amorphous Ta<sub>2</sub>O<sub>5</sub> with 4.7 OH groups/nm², surface O atom (bonded to 2 H and Ta; donating an H bond to Cl; 2.0 Å below the adsorbate-free surface's top heavy atom) beside reacted HCl (split into Cl (on Ta) and H (on O)), coverage 0.79 per nm² / r²SCAN+rVV10 (remark: one small patch, and a learned potential made the glass; the surface is metastable, as it has a lower form; other products may be lower) / shortest O-H bond distance: 0.97 Å / d<sub>max</sub>(O–H): 0.99 Å / O-Ta bond distance: 2.33 Å / H···Cl hydrogen-bond length (as donor): 2.24 Å